Simulation summary

According to r2SCAN+SOC, W substituting for Ag in Ag (Fm-3m) (1 in 27) (remark: doubtful) has a substitutional energy of 4.0 eV. At the r²SCAN level, SrCaSn2O6 (Pmn21, #31) shows an a-axis lattice constant of 7.989 Å, a unit-cell edge length b of 5.718 Å and a c-axis length of 5.622 Å. At the HSE level, Hf5Sb4 (I4/m, #87) shows a density of states within about 0.4 eV of the Fermi energy of 0.671 states/eV per atom. According to PET-OMat-S (machine-learned potential), Rb2NaRhCl6 (P-3m1, #164) has a formation energy per atom of -1.6 eV atom⁻¹.